Simulation summary

Calculations on N on Si's site with added H near the interface of HfO2/SiO2 on Si0.75Ge0.25(001) strained to Si (2.7 Å inside Si0.75Ge0.25 from interface 1, the top Si0.75Ge0.25 (001) surface capped by SiO2) with HSE06 (remark: one site in one model; shallow levels aren't counted) yield a q (E_VBM ≤ EF ≤ E_CBM, Si0.75Ge0.25) of 0.00 e.

With HSE06, we obtain for an O vacancy near the interface of SiO2 on Si0.75Ge0.25(001) at the in-plane lattice constant of Si (distance to interface 2 = 0.7 Å, in a-SiO2, Si coordination number 2) (remark: one site in one model; shallow levels aren't counted) a q (E_VBM ≤ EF ≤ E_CBM, Si0.75Ge0.25) of 0.00 e.